Calculated properties

We ran LAK ΔSCF on r2SCAN geometries on an In atom (with a share of the trapped electrons; neighbours O at 2.08, 2.11 and 2.21 Å; nearest metal Ga at 2.74 Å; 1.24 Å from the defect) at an O vacancy (charge 0; the missing O was bonded to 1 In, 2 Ga and 1 Zn; nearest metals In at 1.2 Å, Ga at 1.7 Å, Ga at 2.3 Å, Zn at 2.6 Å and In at 3.6 Å) in amorphous InGaZnO4 (cooled at 270 K/ps) (remark: not checked against measurements; a learned potential made the glass) and found that its In 3d BE shift vs. mean In BE of the defect-free film is -0.20 eV.